* Sc2HfRu3Ge3 (Amm2): r²SCAN resistivity × MFP, worst axis 144 ×10⁻¹⁶ Ω m², degree of spin polarization of the current 2 %
* Ni2RhIr (I-4m2, no. 119): r²SCAN resistivity × MFP, worst axis 12.5 ×10⁻¹⁶ Ω m²